{"formula": "polar orthorhombic (Pca2_1) HfO₂, Al on 6.25% of cation sites, Gd on 6.25% of cation sites, compensating O vacancies on 3.12% of O sites", "case": "0 GPa, Hf₂₈Al₂Gd₂O₆₂ quasirandom supercell, single configuration", "xc": "r²SCAN+rVV10", "remark": "the polar phase is strongly distorted", "Q_Bader(Al), mean [e]": 2.59, "Q_Bader(Hf), mean [e]": 2.72, "Q_Bader(Gd), mean [e]": 2.22, "Q_Bader(O), mean [e]": -1.39}
{"formula": "hexagonal BN", "case": "O(N)–Mg(B) center, 0 charge state, lattice parameters fixed at experimental values", "xc": "DFT-r2SCAN", "N Bader charge (one atom, 3.0 Å from the defect center) [e]": -2.27, "B Bader charge (one atom, 3.0 Å from the defect center) [e]": 2.22, "B Bader charge averaged over 2 atoms located 3.1 Å from the center of the defect [e]": 2.21, "N Bader charge averaged over 2 atoms located 3.4 Å from the center of the defect [e]": -2.23}
{"formula": "the aqueous cleavage of the Si-O bond of Si(C(CH3)3)(OH)2-OSiH3 (a cluster model of a low-k film or a silane's monolayer) by HF with H3O⁺", "case": "3 further explicit waters, etchant at 1 mol/L, its parts already together, associative path", "xc": "LC-ωPBE-D3(BJ)/SMD//B3LYP-D4", "remark": "this method missed its lab check", "reactant-complex free energy at 25 °C, referenced to the free reactants [kJ/mol]": 24.6, "ΔG(separated reactants → TS1) for Si-F formation with 3 H transfers at 25 °C [kJ/mol]": 80.3, "relative Gibbs energy of intermediate 1 (adduct, 25 °C, separated reactants = 0) [kJ/mol]": 43.8, "ΔG of TS2 vs. separated reactants (H transfer, 25 °C) [kJ/mol]": 72.3, "second-intermediate free energy referenced to the free reactants (adduct, 25 °C) [kJ/mol]": 65.0, "Gibbs free energy of the third intermediate (adduct) relative to the separated reactants at 25 °C [kJ/mol]": 58.1}
{"formula": "uncovered Ag(111) surface", "case": "reaction NH3 → NH2* + H* (dissociative adsorption), A = 1.15 nm² per surface cell", "xc": "rev-vdW-DF2//r²SCAN+rVV10", "remark": "r2SCAN+rVV10 missed its lab check on barriers", "ΔE‡ (from the adsorbed state) [eV]": 2.17, "saddle-point energy relative to the separated reactants [eV]": 1.68, "barrier for the reverse reaction [eV]": 0.69}
{"formula": "pristine (110) facet of Mo", "case": "ordered monolayer of the sulfonic acid C6H6O3S (R-SO3H → RSO3* + ½ H2, R = phenyl), molecules packed at 3.58 per nm², 1 to a cell", "xc": "optB88-vdW on rev-vdW-DF2 geometries", "remark": "not checked against measurements; noisy by about 0.05 eV", "work function of the surface without the monolayer [eV]": 4.84}
{"formula": "2H-WSe2 (P63/mmc) with P on 2.08% of the Se sites (6.7×10²⁰ cm⁻³)", "case": "bulk layered crystal, periodic array of neutral dopants, at the undoped r2SCAN+rVV10 lattice, no spin-orbit coupling", "xc": "TASK on r²SCAN+rVV10 geometries", "remark": "the same calculation in HSE06 missed its lab check; the sampled k-points may miss some valleys", "optical mass m_opt with the acceptors replaced by host atoms and jellium at the same hole count [mₑ]": 0.817, "unscreened plasma energy of the pristine host with as many holes and a uniform compensating background charge [eV]": 1.06}
{"formula": "interstitial hydrogen in amorphous indium tantalum oxide (In:Ta = 5:1)", "case": "q = -1, hydroxyl site: O coordinated by In (2.07 Å), In (2.28 Å), In (2.35 Å), next O 1.47 Å away from H", "xc": "DFT-r2SCAN", "remark": "a learned potential made the glass; this method's wavenumbers just missed their lab check", "O-H stretching mode frequency (harmonic) [cm⁻¹]": 2496, "d(O–H) [Å]": 1.027, "Q_B(H) [e]": 0.62}
{"formula": "reconstructed C54 TiSi₂(001) slab with 5.1 I per nm² adsorbed", "case": "reaction I(g) → I(surface), surface area of 1.57 nm² per cell", "xc": "rev-vdW-DF2//r²SCAN+rVV10", "remark": "not checked against measurements; a rebuilt layer, which a real surface needn't reach", "coverage-averaged reaction energy, 0 → this coverage [eV]": -3.15}
{"formula": "tetragonal SnO₂ (P42/mnm) with 3.12% of the O atoms replaced by I (1.7×10²¹ cm⁻³)", "case": "dopants neutral and periodically arranged, cell fixed at undoped r2SCAN, Wyckoff site symmetry m, no SOC", "xc": "TASK on r²SCAN geometries", "remark": "the same calculation in HSE06 missed its lab check; the host is distorted throughout the cell; another form is close in energy, and other methods may prefer it; the Fermi level is uncertain", "ε_F − ε_v [eV]": 4.266, "optical band gap widening [eV]": 1.850}
{"formula": "AlN(101̄0) surface with every topmost Al capped by one NH₂ and every topmost N by one H", "case": "surface N atom (bonded to 3 H and Al; donating an H bond to Br, donating an H bond to N; 0.1 Å above the adsorbate-free surface's top heavy atom) beside reacted HBr (split into Br (with no bond to the surface) and H (on N)), adsorbed at an areal density of 1.08/nm²", "xc": "r²SCAN ΔSCF on r²SCAN+rVV10 geometries", "remark": "its lab check passed, but had no case like this; other products may be lower", "binding energy E_b of the nitrogen 1s level with respect to the vacuum level of the surface without adsorbates (calibrated to one measured line) [eV]": 403.97, "N 1s core-level shift with respect to the substrate line [eV]": 3.11, "ΔBE_initial(N 1s) vs. substrate peak [eV]": 1.81, "N 1s final-state shift vs. the substrate line [eV]": 1.30}
{"formula": "OH- and H-passivated Ge(100)-2×1 (one of each per dimer, OH lining one side of the row and H the other)", "case": "O atom (in HO4Ru; bonded to Ru, and to 2 Ge of the surface) of reacted RuO4 (turned into HO4Ru (with H from the slab, on Ge)), adsorbed at an areal density of 0.78/nm²", "xc": "HSE06 ΔSCF on r²SCAN+rVV10 geometries", "remark": "not checked against measurements; other products may be lower", "O 1s core-electron binding energy shift (ΔCEBE) relative to O bound to Ru in an isolated RuO₄ molecule [eV]": -3.89}
{"formula": "a-InGaO (In:Ga = 1:2)", "case": "In atom (bonded to 5 O; 3.68 Å from the defect) at interstitial H (charge -1; as H on metal; nearest metals Ga at 1.7 Å, Ga at 1.9 Å, In at 3.3 Å, Ga at 3.4 Å and Ga at 3.4 Å)", "xc": "LAK on r²SCAN geometries", "remark": "such values missed their lab check, which had only other elements; a learned potential made the glass; usually not the lowest form at this charge", "¹¹⁵In NQCC (C_Q) [MHz]": 242}
{"formula": "a-InGaO (In:Ga = 1:5)", "case": "O atom (bonded to 1 In and 3 Ga at 1.87 to 2.60 Å), quenched, defect-free, sample ID 6", "xc": "r²SCAN with semicore states", "remark": "such values missed their lab check; a learned potential made the glass", "nuclear quadrupole coupling constant C_Q of ¹⁷O [MHz]": 5.33}
{"formula": "SiHF₃(a) → SiHF₂(a) + F(a) on CoSi₂(110)-Co/Si", "xc": "harmonic transition-state theory on optB88-vdW//rev-vdW-DF2", "remark": "the same calculation in rev-vdW-DF2 missed its lab check on barriers; it probably has a faster way to split", "log10(k_f/s⁻¹) at 200 °C": 1.3, "log10(k_f/s⁻¹) at 300 °C": 3.1, "log10(k_f/s⁻¹) at 400 °C": 4.3, "log₁₀(k_−1/s⁻¹), reverse step, per site with θ = 1 for each reacting adsorbate, T = 300 °C": 1.4, "log₁₀ of the surface reaction probability per collision from the gas phase at 300 °C": -9.8}
{"formula": "a-GaZnO (Ga:Zn = 1:5)", "case": "O atom (bonded to 4 Zn; 2.71 Å from the defect) at interstitial H (charge -1; as H on metal; nearest metals Zn at 1.6 Å, Zn at 1.6 Å, Zn at 2.8 Å, Zn at 2.9 Å and Zn at 3.2 Å)", "xc": "DFT-r2SCAN", "remark": "such values missed their lab check; a learned potential made the glass; usually not the lowest form at this charge; includes a lasting rearrangement of the glass; the sign means little, as η is near 1", "nuclear quadrupole coupling constant C_Q of ¹⁷O [MHz]": 1.56, "electric field gradient asymmetry parameter": 0.93}
{"formula": "pristine cobalt (0001) substrate", "case": "surface Co atom (bonded to 9 Co, and to Si of the adsorbate; level with the adsorbate-free surface's top heavy atom; one of 3 alike) beside the adsorbed product of the step SiHMe3 → SiMe3* + H*, adsorbed at an areal density of 1.19/nm²", "xc": "r²SCAN ΔSCF on r²SCAN+rVV10 geometries", "remark": "its lab check passed, but had no case like this; its calibration, in a metal, may not carry over; the product may have lower forms; about the mean of a spin-split line", "Co 2p3/2 BE (vs. E_F, one-point calibration to experiment) [eV]": 778.35}